First-principles data

(-111) face of monoclinic-phase HfO$_{2}$ hydroxylated to 2.3 terminal and 2.3 bridging OH nm⁻² with 2.3 coadsorbed H$_{2}$O nm⁻², surface Hf atom (bonded to 6 O, and to O of the adsorbate; 1.9 Å below the adsorbate-free surface's top heavy atom) beside reacted acetylacetone (enol) (split into C5H7O2 (on Hf) and H (on O)), coverage 0.76 per nm² | PBEsol ΔSCF on r²SCAN+rVV10 geometries (remark: its lab check passed, but had no case like this; its calibration, in a metal, may not carry over; other products may be lower; less sure for a transition metal in a compound) | core-level Hf 4f7/2 binding energy (from the vacuum level of the adsorbate-free surface, calibrated to one measured line): 20.77 eV